| formula | system | theory | remark | result |
|---|---|---|---|---|
| amorphous Si3N4 with 4.3 NH2 and 4.3 NH per nm² | reaction N-H* + Hf(MeCp)2Me(OMe) → N-Hf(MeCp)2(OMe)* + CH4 (Hf(MeCp)2Me(OMe) = methoxo(methyl)bis(methylcyclopentadienyl)hafnium) at a full inhibitor layer of acetic acid (bound by AcOH + NH2* → C2H3O2* + NH3; 4.3 per nm²), 1.16 nm² cell, gas at 10 Pa | transition-state theory on r2SCAN+rVV10 | not checked against measurements; a spectator ligand has slipped on or left its metal; its edge-sharing tetrahedra may be unusually reactive; one patch of a glass that a learned potential made; the slab has a lower form; with estimated vibrations | log₁₀ of the net reaction rate per surface site (s⁻¹) at 150 °C, side reactions ignored -25.8; log₁₀ of the net reaction rate per surface site (s⁻¹) at 250 °C, side reactions ignored -21.8; log₁₀ of the net reaction rate per surface site (s⁻¹) at 350 °C, side reactions ignored -19.1 |
| amorphous SiO<sub>2</sub> surface with an OH density of 4.1 nm⁻² | reaction O-H* + Ge2H6 → O-GeH3* + GeH4, 1.45 nm² slab cell, gas phase at 10 Pa | transition-state theory on rev-vdW-DF2//r2SCAN+rVV10 | this method missed its lab check on sticking probabilities; one patch of a glass that a learned potential made; the slab has a lower form; with estimated vibrations | log₁₀ of the net reaction rate per surface site (s⁻¹) at 150 °C, side reactions ignored -18.0; log₁₀ of the net reaction rate per surface site (s⁻¹) at 250 °C, side reactions ignored -14.5; log₁₀ of the net reaction rate per surface site (s⁻¹) at 350 °C, side reactions ignored -12.2; log₁₀ of the net reaction rate per surface site (s⁻¹) at 450 °C, side reactions ignored -10.5 |
| pristine Ru(0001) | reaction Ru(C6H6)(chd) → C12H13Ru* + H* (by C-H scission; Ru(C6H6)(chd) = (benzene)(1,3-cyclohexadiene)ruthenium) at a full inhibitor layer of (dimethylamino)trimethylsilane (bound by SiMe3(NMe2) → SiC5H14N* + ½ H2; 1.9 per nm²), 1.57 nm² slab cell, gas phase at 10 Pa | transition-state theory on r2SCAN+rVV10 | not checked against measurements; assumes that the H is carried off; the inhibitors move aside, over an unknown barrier; with estimated vibrations | log₁₀ of the net reaction rate per surface site (s⁻¹) at 150 °C, side reactions ignored 4.2; log₁₀ of the net reaction rate per surface site (s⁻¹) at 250 °C, side reactions ignored 4.1; log₁₀ of the net reaction rate per surface site (s⁻¹) at 350 °C, side reactions ignored 3.8 |
| bare W(110) | reaction Ru(EtCp)2 → C14H17Ru* + H* (by C-H scission; Ru(EtCp)2 = bis(ethylcyclopentadienyl)ruthenium) at a full inhibitor layer of 3-hexyne (bound by hexyne → C6H9* + ½ H2; 3.4 per nm²), less one molecule per cell,, 1.48 nm² cell, gas at 10 Pa | transition-state theory on r2SCAN+rVV10 | not checked against measurements; assumes that the H is carried off; with estimated vibrations | log₁₀ of the net reaction rate per surface site (s⁻¹) at 150 °C, side reactions ignored -0.7; log₁₀ of the net reaction rate per surface site (s⁻¹) at 250 °C, side reactions ignored -0.9; log₁₀ of the net reaction rate per surface site (s⁻¹) at 350 °C, side reactions ignored -1.0 |
| amorphous Al<sub>2</sub>O<sub>3</sub> surface with an OH density of 7.2 nm⁻² | reaction O-H* + HBpin → O-B(pin)* + H2 (HBpin = pinacolborane), 1.11 nm² slab cell, gas phase at 10 Pa | transition-state theory on optB88-vdW//r2SCAN+rVV10 | r2SCAN+rVV10 missed its lab check on sticking probabilities; a higher saddle may lie on the way; includes a surface proton's move; one patch of a glass that a learned potential made; other bonds change too; the slab has a lower form | log₁₀ of the net reaction rate per surface site (s⁻¹) at 150 °C, side reactions ignored 3.7; log₁₀ of the net reaction rate per surface site (s⁻¹) at 250 °C, side reactions ignored 3.0; log₁₀ of the net reaction rate per surface site (s⁻¹) at 350 °C, side reactions ignored 2.3; log₁₀ of the net reaction rate per surface site (s⁻¹) at 450 °C, side reactions ignored 1.8 |
| amorphous HfO2 with 6.7 OH per nm² | reaction MoO2Cl2 → MoO2Cl* + Cl* at a full inhibitor layer of aniline (bound by aniline + OH* → C6H6N* + H2O; 4.2 per nm²), 1.19 nm² cell, gas at 10 Pa | transition-state theory on optB88-vdW//r2SCAN+rVV10 | not checked against measurements; an unconfirmed saddle; in the adsorbed product the ligand only bridges to the surface; one patch of a glass that a learned potential made; the product can fall back, so it assumes a further step that takes 1 s; with estimated vibrations | log₁₀ of the net reaction rate per surface site (s⁻¹) at 250 °C, side reactions ignored -17.5; log₁₀ of the net reaction rate per surface site (s⁻¹) at 400 °C, side reactions ignored -16.7; log₁₀ of the net reaction rate per surface site (s⁻¹) at 550 °C, side reactions ignored -16.1 |